First-principles data

formula, symmetry, case, functional, remark, E_form [eV atom⁻¹]
NaAgGa2S4, #121, -, DFT-LDA, doubtful: it includes the strain energy of another functional's geometry, -0.75
LaAuIn5, #123, -, HSE06 hybrid DFT, -, -0.43
MnRh5Ga6, Immm, -, HSE06 hybrid DFT, doubtful: it includes the strain energy of another functional's geometry, -0.65
Cu2ZnSiS3Te, #1, -, PET-OMat-S (machine-learned potential), -, -0.42
NiPd3Au2Sn8, #6, -, r2SCAN meta-GGA, -, -0.30
CaFe2C2, #139, -, HSE06 hybrid DFT, doubtful: it includes the strain energy of another functional's geometry, 0.50
TiPt2S2Se4, P-3m1, -, rev-vdW-DF2, -, -0.70
NbSn2Se3S3, R3, -, r2SCAN-L, doubtful: it includes the strain energy of another functional's geometry, -0.62
CdZrO3, R-3, -, HSE06 hybrid DFT, -, -2.56
Ba2SrCu3As3, #155, R32 atomic arrangement with 42% mixed pairs, r2SCAN+SOC, -, -0.91
K2CaH4, #139, -, LAK, -, -0.45
Co2Ag3Ni3, #38, -, DFT-LDA, doubtful: it includes the strain energy of another functional's geometry, 0.24
Mg4RhPdGe2, P-6m2, -, r2SCAN meta-GGA, -, -0.50
ScTiPd6, #123, -, OFR2, -, -0.77
Nb5MoC3N3, #156, -, DFT (PBEsol), -, -0.78
Cd3BeS3Se, #123, -, PET-MAD-S 1.6 (machine-learned potential), -, -0.53
VGeO4, #82, -, optB86b-vdW, doubtful: it includes the strain energy of another functional's geometry, -2.00
BaCa3Zn2N2As2, #6, -, r2SCAN meta-GGA, -, -1.02
MnSiN2, #194, -, SevenNet-l3i5 (machine-learned potential), not the ground state; doubtful: it relaxed to a cell whose proportions differ from the given one's by over 8%, -0.10
AgCuZnSiS4, #82, -, HSE06 hybrid DFT, -, -0.62
SrLaPd2As2, #44, -, DFT (PBEsol), -, -1.12
ScIn2AlN4, #139, -, DFT (PBEsol), -, -0.65
Ge2ZnO3, #11, -, r2SCAN+rVV10, -, -1.21
Au2SiS2Se, #44, -, DFT (PBEsol), -, -0.13
Co2NiAgAl4, #25, -, MACE-MPA-0 (machine-learned potential), -, -0.41
TaW2C2, #166, -, RPA@r2SCAN, -, -0.27
Pt2Si3, P63/mmc, -, HSE06 hybrid DFT, doubtful: it includes the strain energy of another functional's geometry, -0.61
Sr3Ca3As4Bi2, #189, -, SCAN, doubtful: it includes the strain energy of another functional's geometry, -1.11
Sn2C3Si3, #38, -, r2SCAN meta-GGA, -, 0.80
CCl3F3Pb, #12, -, rVV10, -, -1.11
InGa3NAs3, #156, -, DFT (PBEsol), -, -0.04
GaVO4, #12, -, OFR2, doubtful: it includes the strain energy of another functional's geometry, -2.20